First-principles data

compound  space group  method  result
tetragonal Au4Sc  I4/m  r2SCAN  Sc 3d contribution to N(E_F) in states per eV per Sc atom 0.62; Au 5d contribution to N(E_F) in states per eV per Au atom 0.048
orthorhombic PtPd2Sr6  Pnnm  r2SCAN  Sr 4d contribution to N(E_F) in states per eV per Sr atom 0.38; Pd 4d contribution to N(E_F) in states per eV per Pd atom 0.030; Pt 5d contribution to N(E_F) in states per eV per Pt atom 0.034
tetragonal Mn4ScP2  P42/mnm  r2SCAN  Sc 3d contribution to N(E_F) in states per eV per Sc atom 0.51; Mn 3d contribution to N(E_F) in states per eV per Mn atom 0.66; P 3p contribution to N(E_F) in states per eV per P atom 0.088
tetragonal Co4Zr4Si7  I4/mmm  r2SCAN  Zr 4d contribution to N(E_F) in states per eV per Zr atom 0.52; Co 3d contribution to N(E_F) in states per eV per Co atom 0.55; Si 3p contribution to N(E_F) in states per eV per Si atom 0.12
hexagonal Sn2Rh4YCa  P-6m2  r2SCAN  Ca 3d contribution to N(E_F) in states per eV per Ca atom 0.29; Y 4d contribution to N(E_F) in states per eV per Y atom 0.51; Rh 4d contribution to N(E_F) in states per eV per Rh atom 0.57; Sn 5s contribution to N(E_F) in states per eV per Sn atom 0.048; Sn 5p contribution to N(E_F) in states per eV per Sn atom 0.47
trigonal BaGe2 (barium digermanide)  P-3m1  r2SCAN  Ba 5d contribution to N(E_F) in states per eV per Ba atom 0.11; Ge 4s contribution to N(E_F) in states per eV per Ge atom 0.019; Ge 4p contribution to N(E_F) in states per eV per Ge atom 0.061
orthorhombic CuRh2W  Pmmn  r2SCAN  W 5d contribution to N(E_F) in states per eV per W atom 0.51; Rh 4d contribution to N(E_F) in states per eV per Rh atom 0.37; Cu 3d contribution to N(E_F) in states per eV per Cu atom 0.13
rhombohedral Zn4ScY3  R-3m  r2SCAN  Y 4d contribution to N(E_F) in states per eV per Y atom 1.33; Sc 3d contribution to N(E_F) in states per eV per Sc atom 1.53; Zn 3d contribution to N(E_F) in states per eV per Zn atom 0.022
Ni4Au2Sn7  C2/m  r2SCAN  Ni 3d contribution to N(E_F) in states per eV per Ni atom 0.36; Au 5d contribution to N(E_F) in states per eV per Au atom 0.087; Sn 5s contribution to N(E_F) in states per eV per Sn atom 0.067; Sn 5p contribution to N(E_F) in states per eV per Sn atom 0.29
monoclinic Zn2AgCu3  C2/m  r2SCAN  Cu 3d contribution to N(E_F) in states per eV per Cu atom 0.076; Ag 4d contribution to N(E_F) in states per eV per Ag atom 0.036; Zn 3d contribution to N(E_F) in states per eV per Zn atom 0.006
Nb4GaC3  P63/mmc  r2SCAN  Nb 4d contribution to N(E_F) in states per eV per Nb atom 0.43; Ga 4s contribution to N(E_F) in states per eV per Ga atom 0.049; Ga 4p contribution to N(E_F) in states per eV per Ga atom 0.15; C 2p contribution to N(E_F) in states per eV per C atom 0.083
rhombohedral Y8BTe3Se3  R-3m  r²SCAN+rVV10  Y 4d contribution to N(E_F) in states per eV per Y atom 0.84; B 2p contribution to N(E_F) in states per eV per B atom 0.067; Te 5s contribution to N(E_F) in states per eV per Te atom 0.005; Te 5p contribution to N(E_F) in states per eV per Te atom 0.071; Se 4p contribution to N(E_F) in states per eV per Se atom 0.049
orthorhombic Ga8Rh2Ni3  Cmmm  r2SCAN  Ni 3d contribution to N(E_F) in states per eV per Ni atom 0.51; Rh 4d contribution to N(E_F) in states per eV per Rh atom 0.52; Ga 4s contribution to N(E_F) in states per eV per Ga atom 0.055; Ga 4p contribution to N(E_F) in states per eV per Ga atom 0.29
SrCa2Zn2  Cmmm  r2SCAN  Sr 4d contribution to N(E_F) in states per eV per Sr atom 1.09; Ca 3d contribution to N(E_F) in states per eV per Ca atom 0.63; Zn 3d contribution to N(E_F) in states per eV per Zn atom 0.005
tetragonal CuRh4Ni  P4/mmm  r2SCAN  Ni 3d contribution to N(E_F) in states per eV per Ni atom 0.97; Rh 4d contribution to N(E_F) in states per eV per Rh atom 1.51; Cu 3d contribution to N(E_F) in states per eV per Cu atom 0.38
ThCr2Si2-type Ir2LaSi2  -  r2SCAN  La 5d contribution to N(E_F) in states per eV per La atom 0.47; La 4f contribution to N(E_F) in states per eV per La atom 0.083; Ir 5d contribution to N(E_F) in states per eV per Ir atom 0.22; Si 3p contribution to N(E_F) in states per eV per Si atom 0.16
trigonal Cu2MgCaSi2  P-3m1  r2SCAN  Ca 3d contribution to N(E_F) in states per eV per Ca atom 0.38; Cu 3d contribution to N(E_F) in states per eV per Cu atom 0.12; Si 3p contribution to N(E_F) in states per eV per Si atom 0.53
tetragonal Zr3Se  P42/n  r2SCAN  Zr 4d contribution to N(E_F) in states per eV per Zr atom 0.76; Se 4p contribution to N(E_F) in states per eV per Se atom 0.057
rhombohedral Sn2VNb4  R-3m  r2SCAN  Nb 4d contribution to N(E_F) in states per eV per Nb atom 0.66; V 3d contribution to N(E_F) in states per eV per V atom 0.81; Sn 5s contribution to N(E_F) in states per eV per Sn atom 0.011; Sn 5p contribution to N(E_F) in states per eV per Sn atom 0.073
orthorhombic ZnRu4P2  Pnma  r2SCAN  Ru 4d contribution to N(E_F) in states per eV per Ru atom 0.27; Zn 3d contribution to N(E_F) in states per eV per Zn atom 0.002; P 3p contribution to N(E_F) in states per eV per P atom 0.024
monoclinic Au5Ag2Cu2  C2/m  r2SCAN  Cu 3d contribution to N(E_F) in states per eV per Cu atom 0.096; Ag 4d contribution to N(E_F) in states per eV per Ag atom 0.041; Au 5d contribution to N(E_F) in states per eV per Au atom 0.076
orthorhombic AlGaLa2  Amm2  r2SCAN  La 5d contribution to N(E_F) in states per eV per La atom 0.85; La 4f contribution to N(E_F) in states per eV per La atom 0.059; Ga 4s contribution to N(E_F) in states per eV per Ga atom 0.014; Ga 4p contribution to N(E_F) in states per eV per Ga atom 0.42; Al 3p contribution to N(E_F) in states per eV per Al atom 0.35
Ag2(PF6)F2  P-3m1  r2SCAN  Ag 4d contribution to N(E_F) in states per eV per Ag atom 0.29; P 3p contribution to N(E_F) in states per eV per P atom 0.001; F 2p contribution to N(E_F) in states per eV per F atom 0.029
cubic Mg6Sr4F19  I23  r2SCAN  Sr 4d contribution to N(E_F) in states per eV per Sr atom 0.083; F 2p contribution to N(E_F) in states per eV per F atom 0.005
tetragonal Cu4La2Ge3As  P4mm  r2SCAN  La 5d contribution to N(E_F) in states per eV per La atom 0.17; La 4f contribution to N(E_F) in states per eV per La atom 0.055; Cu 3d contribution to N(E_F) in states per eV per Cu atom 0.055; Ge 4s contribution to N(E_F) in states per eV per Ge atom 0.011; Ge 4p contribution to N(E_F) in states per eV per Ge atom 0.17; As 4s contribution to N(E_F) in states per eV per As atom 0.008
tetragonal Al4GaAg3La2  P-4m2  r2SCAN  La 5d contribution to N(E_F) in states per eV per La atom 0.80; La 4f contribution to N(E_F) in states per eV per La atom 0.075; Ag 4d contribution to N(E_F) in states per eV per Ag atom 0.064; Ga 4s contribution to N(E_F) in states per eV per Ga atom 0.035; Ga 4p contribution to N(E_F) in states per eV per Ga atom 0.21; Al 3p contribution to N(E_F) in states per eV per Al atom 0.33
PdPtAl2  Fm-3m  r2SCAN  Pd 4d contribution to N(E_F) in states per eV per Pd atom 0.22; Pt 5d contribution to N(E_F) in states per eV per Pt atom 0.23; Al 3p contribution to N(E_F) in states per eV per Al atom 0.26
orthorhombic ZnRbSbTe3  Cmcm  r²SCAN+rVV10  Zn 3d contribution to N(E_F) in states per eV per Zn atom 0.001; Sb 5s contribution to N(E_F) in states per eV per Sb atom 0.016; Sb 5p contribution to N(E_F) in states per eV per Sb atom 0.057; Te 5s contribution to N(E_F) in states per eV per Te atom 0.001; Te 5p contribution to N(E_F) in states per eV per Te atom 0.024
tetragonal Bi5Al4Ba5  P4nc  r²SCAN+rVV10  Ba 5d contribution to N(E_F) in states per eV per Ba atom 0.25; Al 3p contribution to N(E_F) in states per eV per Al atom 0.23; Bi 6s contribution to N(E_F) in states per eV per Bi atom 0.012; Bi 6p contribution to N(E_F) in states per eV per Bi atom 0.98
ZrIrIn  Pnma  r2SCAN  Zr 4d contribution to N(E_F) in states per eV per Zr atom 0.70; Ir 5d contribution to N(E_F) in states per eV per Ir atom 0.30; In 5s contribution to N(E_F) in states per eV per In atom 0.026; In 5p contribution to N(E_F) in states per eV per In atom 0.28
monoclinic Sc6P2Se3S  C2/m  r2SCAN  Sc 3d contribution to N(E_F) in states per eV per Sc atom 0.68; P 3p contribution to N(E_F) in states per eV per P atom 0.050; Se 4p contribution to N(E_F) in states per eV per Se atom 0.064; S 3p contribution to N(E_F) in states per eV per S atom 0.034
tetragonal Ti2Ge  I4/mcm  r2SCAN  Ti 3d contribution to N(E_F) in states per eV per Ti atom 0.57; Ge 4s contribution to N(E_F) in states per eV per Ge atom 0.009; Ge 4p contribution to N(E_F) in states per eV per Ge atom 0.074